{"compound": "Mo2C", "space_group": "Pbcn", "system": "interstitial S, another low site, S takes a site of C and pushes that atom out, S next to 6 Mo and 1 C, host C displaced off the lattice sites, 0.47 Å from the nearest ideal C site", "method": "r2SCAN", "minimum S-Mo distance [Å]": 2.20, "minimum S-C distance [Å]": 2.79}